First-principles data

According to r2SCAN+rVV10, m-phase Hf0.5Zr0.5O2 (P21/c) with a silicon content of 6.25% of all cations (clamped to the polar phase's (001) plane at -2% biaxial strain, in its own lowest orientation, one quasi-random Hf15Zr15Si2O64 cell) (remark: the monoclinic phase is strongly distorted) has a volume/cation of 34.02 Å^3 and a σin-plane, mean (+ tensile, − compressive) of -4.1 GPa. According to r2SCAN+rVV10, the etch step H2O2(g) → H2O (near the surface, with no covalent bond to it) + O (on its neighbour Si and the site's own Ge), with the surface's Si-Ge (the named bond) parted (the first reaction of H2O2 near the Ge-Si dimer bond of (*Ge)2(*SiH)GeH) on Si0.5Ge0.5(100)-(2×1) surface, each dimer atom capped by one H (1.22 nm² cell) (remark: not checked against measurements; one random arrangement of the alloy) has a pre-reaction adsorption energy, negative for a bound state of -0.26 eV and an energy of reaction, separated reactants to product of -4.78 eV. At the r2SCAN+rVV10//rev-vdW-DF2 level, Cl16Ti7 (Pnnm, No. 58) (remark: open d shells are described poorly without a U; a lower electronic state may exist; only collinear orders in a small cell were searched) shows a total magnetic moment per formula unit of 0.00 μ_B and a largest local moment of 1.52 μ_B. At the HSE level, an N vacancy near the interface of pseudomorphic Al0.25Ga0.75N on GaN(0001) (1.6 Å into the GaN from interface 1, the Ga face, (0001), of GaN against Al0.25Ga0.75N, at a site bonded to 4 Ga) (remark: one site in one model; a metastable level; this method missed its lab check) shows an Et − Ev (+3/+2), GaN of 0.50 eV, an EC − Et (+3/+2, GaN) of 2.71 eV, an Et − Ev (+3/+2), Al0.25Ga0.75N of 0.73 eV, an EC − Et (+3/+2, Al0.25Ga0.75N) of 2.99 eV, an Et − Ev (+2/+1), GaN of 0.41 eV and an EC − Et (+2/+1, GaN) of 2.80 eV. According to r2SCAN+rVV10, the reaction Hf(NMe2)4 → C8H23HfN4* + H* (by C-H scission; Hf(NMe2)4 = tetrakis(dimethylamido)hafnium) at a full inhibitor layer of butanal (bound by butanal → C4H7O* + ½ H2; 3.8 per nm²), less one molecule per cell, on bare Ru(0001) surface (1.57 nm² cell) has a Bader net atomic charge of the reacting Ru at the saddle point of 0.08 e, a Bader net atomic charge of the reacting C at the saddle point of 0.24 e and a Bader net atomic charge of the reacting H at the saddle point of -0.07 e. According to optB88-vdW//rev-vdW-DF2, the reaction AlCpCl2* → AlCpCl* + Cl* on Al-terminated θ-CuAl2(001) (remark: this method puts whole depositions too far uphill) has a reaction energy for separately adsorbed reactants and products of 0.15 eV. According to LAK on r2SCAN geometries, an In atom (with a share of the trapped electrons; neighbours O at 2.09, 2.15, 2.32 and 2.36 Å; nearest metal Ga at 2.67 Å; 1.62 Å from the defect) at an O vacancy (charge 0; the missing O was bonded to 1 In, 2 Ga and 1 Zn; nearest metals Ga at 1.6 Å, In at 1.6 Å, Zn at 1.9 Å, Ga at 3.2 Å and Ga at 3.2 Å) in amorphous oxide with a metal composition of In:Ga:Zn = 1:2:1 (remark: such values missed their lab check, which had only other elements; a learned potential made the glass; includes a lasting rearrangement of the glass; the sign means little, as η is near 1) has a ¹¹⁵In quadrupolar coupling constant C_Q of 245 MHz and a quadrupole asymmetry parameter η of 0.94. At the HSE06-D3(BJ) on r2SCAN+rVV10 geometries level, antiparallel BL PtSe2 in the AbC AcB → AbC BaC sliding transition (at +4% biaxial strain, sites lettered from the bottom, anions in capitals) (remark: not checked against measurements) shows a change in electrostatic potential difference across the slab (vacuum above minus vacuum below) of -181.1 mV and a switchable vertical polarization in 2D (half the absolute difference in areal dipole density between the two states) of 0.802 pC/m. At the r2SCAN+rVV10//rev-vdW-DF2 level, bond scission in adsorbed CH2N yielding HCN* + H* on the Si/Ti-terminated (131) plane of the C54 polymorph of TiSi2 (Miller indices for a < b < c) (remark: the same calculation in rev-vdW-DF2 missed its lab check) shows a transition-state energy relative to the adsorbed reactant of 1.28 eV. According to LDA on r2SCAN geometries, the three-layer (111) twin lamella in carborundum (F-43m, No. 216) (both faces together) (remark: not checked against measurements) has a planar fault energy of -25.6 mJ/m². At the r2SCAN+rVV10 level, Au_6 on clean ZrN(100) (lowest form found, unreacted with the surface) (remark: this method missed its lab check; a larger cell may hold a lower, longer shape; the program warned about an electronic state) shows an energy cost of splitting off one atom as an isolated adatom of 0.17 eV. According to r2SCAN+rVV10, trimethylaluminium adsorbed on methylated a-SiO2 (SiOCH model) with 2.8 Si-CH3 and 1.4 OH per nm² (1.45 nm² cell) (remark: not checked against measurements; one patch of a glass that a learned potential made; the slab may have a lower form) has a molecular adsorption energy (negative if bound) of -1.02 eV. At the ωB97X-D3(BJ) level, the gas-phase ligand exchange ZrF4 + AlH3 → ZrHF3 + AlH2F shows a bond length r(Zr–F) (reactant 1, reacting bond) of 1.90 Å, a Mayer bond order of the first reactant's reacting zirconium–fluorine bond of 0.92, a Hirshfeld charge of Zr in the first reactant of 1.06 e, an Al–H interatomic distance for the bond undergoing reaction in the second reactant of 1.59 Å, a Mayer bond order in reactant 2 of the Al–H bond involved in the reaction of 0.95 and a charge on the aluminum centre in the second reactant by Hirshfeld partitioning of 0.49 e. According to r2SCAN+rVV10, MgO:Be (rock salt, 1 Be_Mg in 16 f.u.) ((111) film clamped to the lattice of VN, space group Cm, pseudocubic axes a ≤ b ≤ c) (remark: not checked against measurements; includes local shifts around the defects) has an average polar shift of Mg in the a direction of 0.015 Å, an average polar displacement of Mg along b of 0.015 Å, a polar displacement parallel to c averaged over magnesium sites of 0.015 Å and a polarization P from ionic displacements and formal charges of 10.5 μC/cm2. At the GGA-PBEsol level, a cluster of 6 Ni atoms on adsorbate-free tetragonal W2N(001) isostructural with β-Mo2N (unreacted with the surface) (remark: the same calculation in r2SCAN+rVV10 missed its lab check; rests on an intact structure that is metastable against reacting with the surface; the surface is metastable, as it has a lower form; the flat form isn't level) shows an energy of the heaped or upright form less the flat-lying form of 2.22 eV. According to HSE, an O vacancy with added N near the interface of amorphous Al2O3 on amorphous In3GaZn2O8 (0.4 Å into the amorphous Al2O3 from interface 1) (remark: one site in one model; a metastable level; this method missed its lab check) has a (+1/0) charge transition level above the a-In3GaZn2O8 VBM of 1.67 eV and a (0/-1) charge transition level above the a-In3GaZn2O8 VBM of 1.39 eV. According to RPBE on rescaled r2SCAN geometries, interstitial B in NiSi (Pnma) (most stable site, B next to 4 Si and 6 Ni, B taken from B2H6 with release of H2) (remark: not checked against measurements) has a heat of solution without zero-point correction of 2.14 eV and a solution energy E_sol with r²SCAN ZPE of 1.80 eV. According to PBEsol on HSE06 geometries, the complex formed by aluminum-site germanium and an aluminum-site vacancy in sapphire (aluminum(III) oxide) (charge 0, spin 1, about C1 symmetry, nucleus: Ge with 6 O at 1.84 to 1.95 Å, part of the defect, 3.81 Å from the atom with the most spin) (remark: the ground state is unsure; the isotropic part lacks core polarization) has an a_iso(⁷³Ge) of 0.54 MHz and an anisotropic ⁷³Ge hyperfine coupling constant b (A∥ = a + 2b) of -0.02 MHz. At the HSE level, the complex formed by oxygen-site fluorine and zirconium-site silicon in monoclinic zirconium(IV) oxide (P2_1/c, No. 14) (in its lowest form at each charge) (remark: its two charges lie on unlike sites or axes; not checked against measurements) shows a defect level E(+1/-1) − Ev, hydrostatic strain with ΔV/V₀ = -1.5% of 4.853 eV, a defect level E(+1/-1) − Ev, hydrostatic strain with ΔV/V₀ = +1.5% of 4.661 eV, a thermodynamic transition level ε(+1/-1) relative to the valence band maximum under -2% biaxial strain in the (001) plane of 5.080 eV, a thermodynamic transition level ε(+1/-1) relative to the valence band maximum under +2% biaxial strain in the (001) plane of 4.484 eV, a Fermi level above EV at which the stable charge state changes between +1 and -1, at -1% strain under uniaxial stress along [100] of 4.827 eV and a Fermi level above EV at which the stable charge state changes between +1 and -1, at +1% strain under uniaxial stress along [100] of 4.665 eV. According to r2SCAN+rVV10, bare anatase TiO2(101) after bromine-for-oxygen substitution (5.2 O nm⁻² replaced, Br:O exchange ratio 2:1) (1.16 nm² cell) (remark: a rebuilt layer, which a real surface needn't reach) has a mean net atomic charge (Bader) of added Br with 1 Ti neighbors of -0.43 e and a mean Br-Ti bond length for added Br bonded to 1 Ti of 2.339 Å. According to r2SCAN+rVV10, tetragonal (P42/nmc) ZrO2 with Gd on 3.12% of the cation sites, Ga on 3.12% of the cation sites and compensating vacancies on 1.56% of the O sites (stress-free, one quasi-random Zr30GdGaO63 cell) (remark: not checked against measurements) has a pseudocubic short-axis length of 5.088 Å, a middle pseudocubic lattice parameter of 5.092 Å and a longest pseudocubic lattice constant of 5.190 Å. According to ωB97M-V//ωB97X-D3(BJ), the gas-phase ion-pair formation e⁻ + WO2(NMe2)2 → WO2(NMe2)⁻ + NMe2⁺ + e⁻ (remark: not checked against measurements; a ground state's spin is unsure; the ion is taken intact, though it has a lower isomer) has a thermodynamic threshold (T = 0 K) of 10.81 eV. According to rev-vdW-DF2, SiH3I(ads) → SiH3(ads) + I(ads) on Si-terminated IrSi(011) (axes b < a < c) (remark: the saddle has no imaginary mode on a rigid slab; it probably has a faster way to split; the saddle is mainly another motion than the bond's breaking) has a transition-state Si–I bond length for the bond being broken of 2.50 Å, a transition-state net Bader charge of the adsorbate of 0.09 e and a ZPE(TS) − ZPE(reactant state) of 0.00 eV. According to ωB97M-V//ωB97X-D3(BJ), gaseous GaBr3(NHMe2) (name: tribromo(dimethylamine)gallium) has an E(cation, optimized) − E(cation, neutral geometry) of -0.79 eV. At the r²SCAN level, an O atom (bonded to 2 In and 2 Zn; 3.86 Å from the defect) at interstitial H (charge -1; as a hydroxyl; nearest metals Ga at 2.5 Å, In at 2.7 Å, Zn at 3.0 Å, In at 3.4 Å and In at 3.5 Å) in amorphous InGaZnO4 cooled from the melt at 270 K/ps (remark: such values missed their lab check; a learned potential made the glass; it may ionize in a larger cell; metals trap two of the electrons, and in HSE06 such forms are almost never as stable as charge +1) shows a C_Q(¹⁷O) of -1.11 MHz and a quadrupole asymmetry parameter η of 0.67. According to DD-PBE0, amorphous indium gallium zinc oxide (In:Ga:Zn = 1:3:2 in atomic ratio) with interstitial oxygen (at a site where it rests at charge 0 as a peroxide ion, with O bonded to Ga at 1.87 Å, Zn at 2.05 Å, and O bonded to Zn at 2.07 Å, In at 2.14 Å) (remark: a learned potential made the glass; not checked against measurements, and a related check on crystals missed; one site in one model) has a (0/-2) CTL below the CBM of 1.66 eV and a (0/-2) CTL above the VBM of 2.42 eV. At the LDA level, Mn substituting for Al at the Σ3 (112)[1-10] symmetric tilt grain boundary in CsCl-type RuAl (2.29 solute atoms per nm²) (remark: the functionals differ on the solute's moment) shows a magnetic moment of the Mn impurity of 1.40 μ_B. According to ωB97M-V/SMD//B3LYP-D4, the aqueous cleavage of the In-N bond of In(OH)2(H2O)-NHIn(OH)2(H2O) (a cluster model of InN) by HF (3 further explicit waters, etchant at 1 mol/L, a path on which the metal first binds the new group) (remark: this method missed its lab check; the metal has fewer neighbors than in many solids, so may react far more easily than its film; the metal may hold too few waters; ωB97M-V's barriers on metals are below measured ones; forms with a further bridge, which can be much lower, were left out) has a gas-phase electronic energy component of the Gibbs free energy of activation at 25 °C of 50.1 kJ mol⁻¹, a continuum solvation component of the Gibbs free energy barrier at 25 °C of 23.7 kJ mol⁻¹, a ZPE contribution to ΔG‡ at 25 °C of 0.1 kJ mol⁻¹, a ΔH_therm contribution to ΔG‡(25 °C) of -3.8 kJ mol⁻¹ and a ΔG‡ − ΔH‡ at 25 °C (entropic term, −TΔS‡) of 7.6 kJ mol⁻¹. According to r2SCAN (VASP), V_As at the (111) CTB (coherent twin boundary) in gallium monoarsenide (F-43m, No. 216) (a rotation twin, charge +1, relative to its site in the bulk on the polar fault's lower-energy side) (remark: not checked against measurements; uncertain by about 0.005 eV from the potential step across the fault) has a relative energy of the site with local hexagonal stacking 1.2 Å from the fault midplane on the cation-face side of -0.042 eV, a site energy E_site in cubic (ABC) stacking at a distance of 2.1 Å from the central plane of the fault in the anion-face direction of -0.050 eV, a site energy at 4.5 Å from the fault center toward the cation face (cubic stacking) of -0.020 eV and a site energy E_site in cubic (ABC) stacking at a distance of 5.3 Å from the central plane of the fault in the anion-face direction of -0.004 eV. According to r2SCAN on r2SCAN+rVV10 geometries, a surface Al atom (bonded to 6 Ni and 4 Al, and to Br of the adsorbate; level with the adsorbate-free surface's top heavy atom) beside adsorbed atomic Br on bare NiAl(110) (coverage 1.08 per nm²) has a ground-state q_Bader(Al) of 1.68 e and a Bader charge on core-ionised Al, counting the hole's positive charge of 0.17 e. According to rev-vdW-DF2, adsorbed CN on Rh(111) with preadsorbed C at 4.0 atoms/nm² (1.01 nm² cell) (remark: the layer rearranges into a higher form than its reference, and a lower one may exist) has a net Bader charge of the adsorbate of -0.52 e, an adsorbate-induced work function change of 0.25 eV and an ω_max of the adsorbate (harmonic) of 1791 1/cm. According to harmonic transition-state theory on rev-vdW-DF2, the reaction HCl* → Cl* + H* on Co/Si-terminated CoSi(100) precovered with 8.5 Cl per nm² (1.17 nm² cell) (remark: this method missed its lab check on clean surfaces' barriers; the surface itself rearranges; the layer rearranges into a higher form than its reference, and a lower one may exist) has a log10 of the backward rate constant in site⁻¹ s⁻¹ at 300 °C and unit coverages of 10.2.